- hydroxylated monoclinic ZrO2(-111), with 4.5 bridging OH per nm², surface Zr atom (bonded to 6 O, and to C of the adsorbate; 1.2 Å below the adsorbate-free surface's top heavy atom) beside the adsorbed product of the step O-Zr(NMe2)3* → O-Zr(NMe2)(NMeCH2)* + HNMe2 (earlier: Zr(NMe2)4 binds at O-H and loses NMe2 as HNMe2), coverage 0.75 per nm²: PBEsol ΔSCF on r²SCAN+rVV10 geometries (remark: its lab check passed, but had no case like this; the product may have lower forms; less sure for a transition metal in a compound) Zr 3d5/2 core-level shift with respect to the substrate line -0.02 eV